DFT results

Calculations on Sn<sub>3</sub>STe<sub>2</sub> [I4/mmm, #139] with DFT-PBEsol yield a volume of 28.7 Å³ per atom.
Calculations on WCoGe [P-62m] with DFT-PBE yield a volume of 13.6 Å³ per atom.